## interstitial O near the interface of amorphous HfO2 on amorphous Al2O3, 0.9 Å into the amorphous Al2O3 from interface 2, bonded to 2 O at charge +2, bonded to 2 Al + 2 Hf at charge -2
HISS results
remark: one site in one model; a metastable level in HSE06; includes a wider rearrangement of the stack; the defect moves or rebonds away from this site; not converged with the cell's size; the same calculation in HSE06 missed its lab check
transition level above valence band of amorphous HfO2 (0/-1): 2.51 eV
transition level above valence band of amorphous HfO2 (-1/-2): 1.80 eV

## near-interfacial V_O defect with one N atom added, a-HfO2 on a-SiO2, 2.7 Å into the amorphous HfO2 from interface 1
r2SCAN meta-GGA results
remark: one site in one model; a metastable level in HSE06; the same calculation in HSE06 missed its lab check
transition level above valence band of amorphous HfO2 (+1/0): 1.31 eV
transition level above valence band of amorphous HfO2 (0/-1): 1.51 eV